Crystal & Space group & System & Theory & Surface energy γ [J/m2] \\
\hline
Y2Cu2O5 & C2/m & (010) surface, 5.8 Å film & r2SCAN & 1.3 \\